free-standing (100) slab of antipolar orthorhombic (Pbca) Hf0.5Zr0.5O2 with 6 cation layers, indexed on a 10.0 × 5.2 × 5.1 Å cell, Hf and Zr in alternate planes, with 1 × (O replaced by 2 Cl) on each face per 27 Å² cell
functional: HSE06 on r2SCAN+rVV10 geometries
remark: this method missed its lab check; the k-mesh can miss a band edge
ionization energy from the bulk VBM averaged over both surfaces: 9.77 eV